First-principles data

CuAsTe (Pnma) | r²SCAN | states at the Fermi level: 0.18 per eV per atom
Fe₂Pd₆B (Fm3̄m) | r²SCAN | states at the Fermi level: 0.29 per eV per atom
BaIr₂Sn₄ (Pnma) | r²SCAN | states at the Fermi level: 0.31 per eV per atom
TiV₂C₂ (Immm) | r²SCAN | states at the Fermi level: 0.36 per eV per atom